Simulation summary

Task: estimate the ωB97M-V/SMD//B3LYP-D4 result for neutral Ga–P bond hydrolysis in Ga(OH)₂(H₂O)–PH₂ (GaP cluster model) in water (no further explicit waters, etchant at 1 mol/L, hydrolysis) (remark: this method missed its lab check; includes the metal's uptake of water; the metal may hold too few waters).
Answer: ΔEel(separated reactants → reactant complex) -31.0 kJ/mol, electronic energy of the first transition state relative to the separated reactants (2 H transfers) 64.8 kJ/mol, electronic energy of the intermediate relative to the separated reactants (with the bond whole and no new group other than water on the metal) -3.0 kJ/mol, ΔE_elec of the Ga–P bond-breaking transition state TS2 vs. separated reactants -8.5 kJ/mol and electronic energy of the post-reactive complex measured from the reactants at infinite separation -13.8 kJ/mol

Q: What does PBEsol ΔSCF on r2SCAN+rVV10 geometries give for a Cl atom (bonded to Si, and to Ru of the surface; one of 2 alike) of intact adsorbed Si(nPr)Cl3 on bare Ru(0001) (coverage 0.99 per nm²) (remark: its lab check passed, but had no case like this; at best metastable, as a reacted form is lower)?
A: The Cl 2p3/2 BE (vs. EF, one-point calibration to experiment) is 200.23 eV.

Q: What does LAK on r2SCAN geometries give for an O atom (bonded to 2 In and 1 Zn at 1.95 to 2.09 Å) in amorphous In-Ga-Zn-O (In:Ga:Zn = 5:1:6) (melt-quench model no. 4, without defects) (remark: such values missed their lab check; a learned potential made the glass)?
A: The ¹⁷O C_Q is 4.09 MHz.

Task: estimate the RPBE//rev-vdW-DF2 result for the Ni(CH₂CHCH₂)* → Ni(CH₂CHCH)* + H* step on the Ni-terminated δ-Ni₂Si(100) slab (axes b < a < c) (remark: this method puts whole depositions too far uphill).
Answer: ΔrE for separately adsorbed species 0.59 eV

Q: What does PBE0-D3(BJ)//ωB97X-D3(BJ) give for dissociative electron attachment to gas-phase TaCl₃Br yielding TaCl₂Br⁻ + Cl (remark: not checked against measurements)?
A: The reaction threshold energy from thermochemistry at 0 K is 2.92 eV.

Task: estimate the r2SCAN+rVV10 result for mixed H/Cl-terminated Si(100)-(2×1), made from the one-H-per-dimer-atom surface by replacing 6.8 H per nm² with Cl (simulation cell with a 1.18 nm² cross-section parallel to the surface) (remark: this method missed its lab check on level shifts).
Answer: vacuum level offset between the modified and unmodified surfaces (modified minus unmodified), referenced to the bulk-like region of the slab 1.07 eV

Task: estimate the scalar-relativistic ωB97M-V result for an isolated neutral Mn–Zn atom pair (vs. Ecm, classical scattering on the repulsive part of V(r), lowest state found) (remark: not checked against measurements).
Answer: diffusion cross section at 100 eV 3.51 Å², diffusion cross section at 300 eV 2.09 Å², diffusion cross section at 1000 eV 1.08 Å² and diffusion cross section at 3000 eV 0.569 Å²

Task: estimate the HSE06 at r2SCAN's lattice result for Y on Hf's site next to interstitial H in HfSiO4 in I41/amd (charge 0, C1 symmetry, local vibrational mode: the 3rd highest of 4, in a phonon gap) (remark: its lab check passed, but had no case like this).
Answer: harmonic vibrational wavenumber 830 cm⁻¹

Q: What does r2SCAN meta-GGA give for a nitrogen–zirconium defect pair (Nᵢ–Zr(Hf)) in monoclinic HfO₂ (charge +3, C1 symmetry, local vibrational mode: the highest of 2) (remark: its lab check passed, but had no case like this; the structure may be metastable in r2SCAN)?
A: The isotopic shift in harmonic frequency on replacing the defect's ¹⁴N with ¹⁵N is -24.7 cm⁻¹.

Task: estimate the rev-vdW-DF2 result for S in place of one Rh atom 4.3 Å below the Al/Rh-terminated RhAl(110) surface.
Answer: vertical offset of S above the highest atoms of the clean substrate -3.76 Å, S off-centering distance 0.66 Å, minimum S–Al interatomic distance 2.31 Å, minimum S–Rh interatomic distance 2.57 Å, net charge on sulfur (Bader partitioning) -1.24 e and maximum relaxation distance of any host atom 0.36 Å

Q: What does ωB97X-D3(BJ) give for gaseous Al(SiH3)⁻ (doublet, anion of: (silyl)aluminium)?
A: The Hirshfeld partial charge on aluminum is -0.49 e, the Hirshfeld group charge q(silyl) is -0.51 e, the Hirshfeld spin density on Al is 0.81 and the sum of Hirshfeld atomic spin populations over the silyl ligand is 0.19.

Q: What does a mean-field microkinetic model on RPBE//rev-vdW-DF2 (worse than guessing on published processes) give for thermal ALD of RuAl on Al-terminated RuAl(100) from [RuCl2(CO)3]2, then AlCl3, then H2 (doses: 10 Pa for 2 s then 100 Pa for 10 s then 100 Pa for 10 s, with 5 s purges) (remark: this model missed its lab check; growth from the precursor alone may be false; the model has no sink for the precursor's carbon, so any that stays limits growth; no growth of RuAl, with solid C favoured; that may be false, as this functional puts deposition too far uphill)?
A: The net Al deposition per ALD cycle at 100 °C is 0.00 atoms/nm², the net Ru deposition per ALD cycle at 100 °C is 0.00 atoms/nm², the net Al deposition per ALD cycle at 200 °C is 0.00 atoms/nm² and the net Ru deposition per ALD cycle at 200 °C is 0.00 atoms/nm².

Task: estimate the rev-vdW-DF2 result for Ti(NH₂)F₂(a) → Ti(NH₂)F(a) + F(a) on TiN(100)-N/Ti (remark: this method missed its lab check).
Answer: barrier height from the adsorbed reactant to the transition state 1.38 eV

Task: estimate the r2SCAN with semicore states result for an O atom (bonded to 1 In and 2 Ga at 1.83 to 2.19 Å) in non-crystalline In-Ga oxide of metal composition In:Ga = 2:1 (melt-quench model no. 1, without defects) (remark: such values missed their lab check; a learned potential made the glass).
Answer: ¹⁷O C_Q 6.69 MHz

Task: estimate the r2SCAN meta-GGA result for an In atom (bonded to 5 O; 3.94 Å from the defect) at an O vacancy holding one H (charge +1; as H on metal; the missing O was bonded to 3 In; nearest metals In at 1.6 Å, In at 2.2 Å, In at 2.4 Å, In at 3.1 Å and In at 3.8 Å) in In₂O₃ with an amorphous structure (remark: not checked against measurements; a learned potential made the glass; includes a lasting rearrangement of the glass; without the cell's charged background, about 0.2 eV higher per unit of positive charge; with the core hole its sign may differ).
Answer: ΔEB(In 1s, initial state) with respect to the pristine-film In average -0.25 eV and In 1s binding energy shift in the initial-state approximation, relative to the same atom without the defect -0.35 eV

Task: estimate the HSE06 (partly with r2SCAN force constants) + T-matrix and Boltzmann transport result for V_Zn in rhombohedral GaInZnO₄ in R3m, no. 160 (modeled as ordered, q = -2 defects at 1E20/cm³, 300 K, single-mode relaxation-time approximation, no phonon scattering by electrons or holes) (remark: the same calculation in r2SCAN missed its lab check on dopants that give free carriers; the defect's scattering is probably a little low; the real, disordered material conducts heat much less well; a lower structure may have been missed; this charge state may not be the stable one).
Answer: cut-off frequency below which phonon modes account for 50% of the lattice heat conduction 1.4 THz and cutoff phonon mean free path for 50% accumulation of κ_lat 240 nm

Task: estimate the r2SCAN ΔSCF on r2SCAN+rVV10 geometries result for a C atom (in a molecule with no bond to the surface; bonded to O and 2 C; one of 2 alike) of intact adsorbed hexafluoroacetylacetone (enol) on α-cristobalite SiO₂(101) surface with 4.9 single silanol groups per nm² (areal coverage of 0.61 per square nanometer) (remark: not checked against measurements; less sure, as electrons probably drifted into a level that the hole pulls down).
Answer: C 1s core-electron binding energy (CEBE) shift relative to C attached to O and 2 C in hexafluoroacetylacetone vapor, with heavy neighbors 1.31, 1.36 and 1.52 Å away -0.11 eV and final-state (screening) part of the C 1s shift (relative to C bonded to O and 2 C in gaseous Hhfac, 1.31, 1.36 and 1.52 Å from its heavy neighbours) -0.76 eV

Task: estimate the RPBE ΔSCF on r2SCAN+rVV10 geometries result for a surface Rh atom (bonded to 9 Rh, and to Mo of the adsorbate; 0.1 Å below the adsorbate-free surface's top heavy atom) beside the adsorbed product of the step MoCl5 → MoCl4* + Cl* on Rh(111) (clean surface) (areal coverage of 1.01 per square nanometer) (remark: its lab check passed, but had no case like this; the product may have lower forms).
Answer: Rh 3d5/2 BE (vs. EF, one-point calibration to experiment) 307.31 eV and ΔBE(Rh 3d5/2) vs. the substrate peak 0.09 eV

Q: What does PBE0-D3(BJ) give for the gas-phase reaction AuMe(PF3) → AuMe + PF3 (remark: this method missed its lab check)?
A: The enthalpy of bond dissociation at 298 K is 146.8 kJ/mol and the ΔrS(298 K, 1 bar) is 152 J/(mol K).

Task: estimate the r2SCAN meta-GGA result for an In atom (with a share of the trapped electrons; neighbours O at 2.04, 2.21, 2.39 and 2.39 Å; H at 1.89 Å; nearest metal Ga at 2.68 Å; 1.74 Å from the defect) at an O vacancy holding one H (charge -1; as H on metal; the missing O was bonded to 3 In and 1 Ga; nearest metals Ga at 1.6 Å, In at 1.7 Å, In at 2.3 Å, In at 2.5 Å and Ga at 3.7 Å) in amorphous In-Ga-Zn-O (In:Ga:Zn = 3:2:1) (remark: a learned potential made the glass; it may ionize in a larger cell; metals trap two of the electrons, and in HSE06 such forms are almost never as stable as charge +1).
Answer: change in s-orbital occupation in the atomic sphere relative to the same atom in the defect-free structure 0.07

Task: estimate the r2SCAN+rVV10 result for a surface Mo atom (bonded to 10 Mo, and to 2 C of the adsorbate; 0.1 Å above the adsorbate-free surface's top heavy atom; one of 3 alike) beside the adsorbed product of the step RuCp2 → Ru(C5H5)* + C5H5* on bare Mo(110) (coverage 0.89 per nm²) (remark: the product may have lower forms).
Answer: shortest Mo–Mo bond 2.70 Å, longest Mo-Mo bond distance 3.25 Å, length of the shortest molybdenum–carbon bond to the adsorbate 2.39 Å and distance from Mo to its farthest bonded C neighbour in the adsorbate 2.56 Å

Task: estimate the r2SCAN+rVV10//rev-vdW-DF2 result for Al(CH₃)Cl on the (111) surface of copper (remark: the same calculation in rev-vdW-DF2 missed its lab check).
Answer: formation energy relative to Al(s), CH₄(g), HCl(g) and H₂(g) -1.60 eV

Task: estimate the GGA-PBEsol result for an anatase TiO₂ supercell of 8 formula units with 2 Al and 2 Ta substituting for Ti (energetically most favorable arrangement found, stress-free cell (C222), referred to ideal anatase axes with a ≤ b, mechanically clamped single-domain response at 0 K) (remark: the same calculation in r2SCAN+rVV10 missed its lab check).
Answer: b-axis relative permittivity between −1 and +1 MV/cm 33.1, P_ind along b at 1 MV/cm 2.84 μC cm⁻² and volumetric capacitive energy density at 1 MV cm⁻¹ along b 1.41 J/cm³

Task: estimate the ωB97M-V//ωB97X-D3(BJ) result for the gas-phase dissociative ionization e⁻ + SnEtCl → SnEt⁺ + Cl + 2 e⁻ (remark: not checked against measurements).
Answer: reaction threshold energy from thermochemistry at 0 K 10.65 eV